Simulation summary

Q: What does transition-state theory on r²SCAN+rVV10 give for the reaction [C2H3O2]* + Hf(OtBu)4 → OtBu* + [C2H3O2]Hf(OtBu)3* (Hf(OtBu)4 = tetrakis(tert-butoxo)hafnium) at a full inhibitor layer of acetic acid (bound by AcOH → C2H3O2* + ½ H2; 7.4 per nm²) on bare W(110) (1.48 nm² cell, gas at 10 Pa) (remark: not checked against measurements; a surface atom is drawn up, over an unknown barrier; from a constrained structure, not a true saddle; with estimated vibrations)?
A: The log10 of the pre-exponential factor for the reaction from the adsorbed state in s⁻¹ at 250 °C is 9.7 and the log k (base 10, k in s⁻¹) for the surface reaction from the adsorbed state at 250 °C is -69.5.

Q: What does PBE0-D3(BJ)//ωB97X-D3(BJ) give for the gas-phase dissociative electron attachment e⁻ + CH2=CMeCOOMe → CH3OCO + CH3CCH2⁻ (parent molecule: methyl methacrylate) (remark: not checked against measurements)?
A: The 0 K thermochemical threshold energy is 3.77 eV.